{"compound": "Zr4Mo", "space_group": "C2/m", "system": "lattice parameters set to Ta4Mo values", "method": "DFT (PBEsol)", "calculated band gap [eV]": 0.00}
{"compound": "Ti3MoIn2", "space_group": "P4/mmm", "method": "r2SCAN+SOC", "calculated band gap [eV]": 0.00}
{"compound": "BaP", "space_group": "P-6m2", "system": "lattice parameters set to CaP values", "method": "hybrid DFT (HSE06)", "calculated band gap [eV]": 0.00}
{"compound": "Na2MgZnB2N4", "space_group": "C222", "method": "RS-DDH", "calculated band gap [eV]": 3.98}
{"compound": "HfSTe", "space_group": "P-3m1", "method": "hybrid DFT (HSE06)", "calculated band gap [eV]": 0.00}
{"compound": "Li2AcAlSe3S", "space_group": "Cm", "method": "r2SCAN+D3(BJ)-ATM+SOC", "calculated band gap [eV]": 2.64}
{"compound": "MgWS4", "space_group": "P2/c", "system": "-1.5% isotropic strain within the (100) plane", "method": "DFT (PBEsol)", "calculated band gap [eV]": 0.00}
{"compound": "La2NbAsO8", "space_group": "I-4m2", "method": "DFT (PBEsol)", "calculated band gap [eV]": 4.25}
{"compound": "ordered Ba0.5Ca0.5CuZn", "space_group": "P-3m1", "method": "r2SCAN+SOC", "calculated band gap [eV]": 0.00}
{"compound": "V5Zn", "space_group": "Cmmm", "method": "hybrid DFT (HSE06)", "calculated band gap [eV]": 0.00}
{"compound": "Be4SO3", "space_group": "Cm", "method": "hybrid DFT (HSE06)", "calculated band gap [eV]": 3.87}
{"compound": "FeB-type hafnium monosilicide", "system": "under 2.5 GPa", "method": "r2SCAN-L", "calculated band gap [eV]": 0.00}